First-principles data

At the r2SCAN level, Ba2CaF6 (0 0 1) (space group Immm) (outermost layer half a plane of CaF2, subsurface 2 F, from the bulk band edges) shows a conduction band minimum below the vacuum level of 0.20 eV.

According to r2SCAN+rVV10, the (001) surface of ScAsS3 (space group Pnma) (ending in S over As, from the bulk band edges) has a conduction band minimum below the vacuum level of 5.13 eV.

According to r2SCAN, the (101) surface of MgMn2Se3 (space group Immm) (ending in MnSe over MgSe, from the bulk band edges) has a conduction band minimum below the vacuum level of 3.21 eV.

According to HSE06, La2Zn2SbAsO2 (0 0 1) (space group P4mm) (outermost layer half a plane of Sb, subsurface La, from the bulk band edges) has a conduction band minimum below the vacuum level of 4.34 eV.

At the HSE06 level, FeIn(AsO4)2 (1 0 1) (space group I-4m2) (outermost layer In, subsurface 2 O, from the bulk band edges) shows a conduction band minimum below the vacuum level of 5.89 eV.

According to HSE06, the (22-1) surface of KYW2O8 (space group C2/c) (ending in half a plane of O over O, KWO, half a plane of O and YO, from the bulk band edges) has a conduction band minimum below the vacuum level of 3.52 eV.

At the HSE06 level, a (1 0 0)-oriented surface of BiMgO(AsO4) (space group P-1) (outermost layer BiO, subsurface O, from the bulk band edges) shows a conduction band minimum below the vacuum level of 1.97 eV.

According to HSE06, Ag2SiO3 (0 1 1) (space group P212121) (outermost layer half a plane of Ag, subsurface Ag, from the bulk band edges) has a conduction band minimum below the vacuum level of 4.03 eV.

According to r2SCAN+rVV10, Ge2TeSe (1 0 0) (space group Pmc21) (outermost layer GeTe, subsurface GeSe, from the bulk band edges) has a conduction band minimum below the vacuum level of 4.33 eV.

According to HSE06, the (010) surface of Ba3Sn2O7 (space group Cmmm) (ending in O over Ba, from the bulk band edges) has a conduction band minimum below the vacuum level of 0.94 eV.

According to HSE06, Sr3CaMnO6 (01-12) (space group R-3c) (outermost layer half a plane of SrCa, subsurface O, from the bulk band edges) has a conduction band minimum below the vacuum level of -0.81 eV.

At the r2SCAN+rVV10 level, Ba5Se4S (0 1 0) (space group Immm) (outermost layer Ba5Se4S, subsurface Ba5Se4S, from the bulk band edges) shows a conduction band minimum below the vacuum level of 2.29 eV.

According to HSE06, the (0001) surface of SrNi(SeO4)2 (space group R-3) (ending in half a plane of Sr over O, from the bulk band edges) has a conduction band minimum below the vacuum level of 1.68 eV.

According to r2SCAN, the (11-20) surface of MgZn4Se5 (space group P3m1) (ending in MgZn4Se5 over MgZn4Se5, from the bulk band edges) has a conduction band minimum below the vacuum level of 3.93 eV.

At the r2SCAN+rVV10 level, C4H14MnN8O6 (0 1 0) (space group P-1) (outermost layer O (out of HO), subsurface H (out of HO) and H, from the bulk band edges) shows a conduction band minimum below the vacuum level of 4.99 eV.

At the r2SCAN+rVV10 level, L-SbOF (1 0 2) (outermost layer half a plane of Sb, subsurface F (out of OF), O and Sb, from the bulk band edges) shows a conduction band minimum below the vacuum level of 1.84 eV.